Simulation summary

Zn cluster with 2 atoms on H-covered Si(111), at one H per top Si atom, lowest form found, unreacted with the surface
functional: r2SCAN+rVV10
remark: this method missed its lab check
binding energy per atom against isolated adatoms (positive if bound): 0.08 eV
energy to detach one atom as an isolated adatom: 0.15 eV
energy per atom relative to the bulk metal: 1.51 eV
binding energy per atom against free atoms (positive if bound): 0.18 eV

Rh_6 cluster on α-cristobalite SiO$_{2}$(101) functionalized with F at 4.9 per nm², lowest form found, unreacted with the surface
functional: r2SCAN+rVV10
remark: this method missed its lab check; an atom lies within the surface
binding energy per atom against isolated adatoms (positive if bound): 2.22 eV

Sb 4-atom cluster supported on TiN(111) with a complete NH layer occupying the next layer of N sites, lowest form found, unreacted with the surface
functional: RPBE
remark: the same calculation in r2SCAN+rVV10 missed its lab check; an idealized termination
binding energy per atom against isolated adatoms (positive if bound): 1.99 eV
energy to detach one atom as an isolated adatom: 3.20 eV
binding energy per atom against free atoms (positive if bound): 2.14 eV
energy to split into adsorbed clusters of 2 and 2 atoms: 2.58 eV

4-atom Pd nucleus on a Ru(0001) substrate, lowest form found, unreacted with the surface
functional: r2SCAN+rVV10
remark: this method missed its lab check; a larger cell may hold a lower, longer shape
binding energy per atom against isolated adatoms (positive if bound): 0.26 eV
energy to detach one atom as an isolated adatom: 0.40 eV
binding energy per atom against free atoms (positive if bound): 4.37 eV
energy to split into adsorbed clusters of 2 and 2 atoms: 0.59 eV